DFT results

Task: estimate the DFT-r2SCAN result for α-Ga$_2$O$_3$.
Answer: maximum directional lattice thermal conductivity at room temperature from the Boltzmann transport equation with r2SCAN 16.95 W/m·K

Task: estimate the DFT-r2SCAN result for wurtzite CdS.
Answer: maximum directional lattice thermal conductivity at room temperature from the Boltzmann transport equation with r2SCAN 14.08 W/m·K

Q: What does DFT-r2SCAN give for HfO2 (P42/nmc)?
A: The maximum directional lattice thermal conductivity at room temperature from the Boltzmann transport equation with r2SCAN is 4.14 W/m·K.

Q: What does DFT-r2SCAN give for Li$_2$Ca$_2$Ge$_5$O$_{13}$ (P-1, triclinic)?
A: The maximum directional lattice thermal conductivity at room temperature from the Boltzmann transport equation with r2SCAN is 1.70 W/m·K.